DFT results

## MgSn₂O₃ [P4mm]
SevenNet-l3i5 (machine-learned potential) results
remark: doubtful: it includes the strain energy of another functional's geometry
ΔH_f: -1.59 eV per atom

## Ni₃Au₃Sn₂ [Pm], using the Ni₃Cu₃Sn₂ cell parameters
LDA results
density of states within about 0.2 eV of the Fermi energy: 0.428 states/eV per atom

## Y₂GaVO₇ [Cm]
GGA-PBEsol results
lattice constant a: 6.874 Å
b-axis lattice constant: 9.235 Å
c: 5.051 Å
volumetric mass density: 4.350 g/cc
average nearest-neighbor distance: 1.842 Å
interaxial angle β in the conventional cell: 102.2 degrees

## TaMo2S5Se, sheet
GGA-PBE results
density of states within about 0.2 eV of the Fermi energy: 0.340 states/eV per atom

## CaSe₂ [I4/mmm]
rVV10 results
remark: without LO-TO splitting
highest Γ-point phonon frequency: 235 1/cm

## HfTiNbN₃ [P3̄m1]
r²SCAN results
ΔH_f: -1.70 eV per atom

## Zr2TiO6 [P-3m1]
LDA results
remark: doubtful: it includes the strain energy of another functional's geometry
ΔH_f: -3.70 eV per atom

## Al₂NP [Pmn2₁]
GGA-PBEsol results
remark: without LO-TO splitting
highest Γ-point phonon frequency: 621 1/cm

## La₂Mn₂O₃Se₂ [I4/mmm], [100] axis strained uniaxially by -3%
GGA-PBEsol results
volume per atom: 17.0 Å^3/atom

## Sn₂STe [Pm]
MACE-MPA-0 (machine-learned potential) results
volume per atom: 31.0 Å^3/atom

## Hf₂SSe₂Te [P3m1], ordered, space group P3m1, 40% unlike pairs
PET-OMAD-S (machine-learned potential) results
remark: doubtful: it includes the strain energy of another functional's geometry
relative energy vs. the P3m1 ordering with 20% heteroatomic pairs: 0.290 meV atom⁻¹

## Sb₂STe₂, 2D sheet, biaxial in-plane strain ε = +2.4%
r²SCAN results
ionisation energy: 5.53 eV

## BaAl₂HfO₆ [R32], pressurized to 12 GPa
HSE06@PBE results
calculated band-gap energy: 5.11 eV

## ScPO4 [I-4], +2.4% biaxial strain in the (001) plane, other dimensions held
PET-OMAD-S (machine-learned potential) results
remark: without LO-TO splitting
highest Γ-point phonon frequency: 1006 1/cm

## In2Cd [I4/mmm], on the lattice of Hg2Cd
SCAN results
remark: doubtful
mean Fermi speed: 12.99 10⁵ m/s

## wurtzite InAs [P6₃mc]
WC results
bulk modulus: 56 GPa
experimental value: InAs (F-43m): bulk modulus 61 GPa